Simulation summary

1. InGaZnO4 in the amorphous phase, O atom (bonded to 1 Ga and 3 Zn; 2.96 Å from the defect) at an O vacancy holding one H (charge +1; as H on metal; the missing O was bonded to 2 In, 1 Ga and 1 Zn; nearest metals Ga at 1.7 Å, In at 2.4 Å, Zn at 2.6 Å, In at 2.8 Å and Zn at 3.2 Å): HSE06 on r²SCAN geometries (remark: such values missed their lab check; a learned potential made the glass) ¹⁷O quadrupolar coupling constant C_Q -4.19 MHz